Au3Nb13 in Amm2, neutral Au vacancy (next to 3 Au and 11 Nb), 32-atom cell by DFT (PBEsol) => D(E) averaged from about 0.4 eV below to about 0.4 eV above EF 0.912 states/eV per atom
InRh2Hf2 in P4/mbm, (100) facet, 7.5 Å film by N12 (remark: doubtful) => D(E) averaged from about 0.2 eV below to about 0.2 eV above EF 0.785 states/eV per atom
La6SbTe3S2 in C2/m, (010) facet, 6.5 Å film by r2SCAN meta-GGA => γ_surf 0.86 J/m^2
AlHf4Ge7 in C2, neutral Hf vacancy (next to 2 Al and 8 Ge), 48-atom cell by r2SCAN+SOC => D(E) averaged from about 0.4 eV below to about 0.4 eV above EF 0.256 states/eV per atom